Simulation summary

1. AsGaSi2 [R3m]: Boltzmann transport at a constant relaxation time (r²SCAN's bands fitted to HSE06's, with spin-orbit coupling) conductivity effective mass at a hole concentration of 10²⁰ cm⁻³ and 300 K 0.91 m_e, constant-relaxation-time thermoelectric power for 10²⁰ holes/cm³ at room temperature 83 uV/K, thermoelectric power factor (PF) anisotropy ratio, best/worst axis, with electron doping optimized for the best axis (T = 300 K) 391.7, best-to-worst-axis S²σ ratio at room temperature, at the hole concentration that maximizes the best-axis S²σ 2.7, complexity factor Nv*K* at an electron doping level of 10²⁰ cm⁻³ and T = 300 K 6.1, Nv*K* for holes (p = 10²⁰ cm⁻³, T = 300 K) 0.6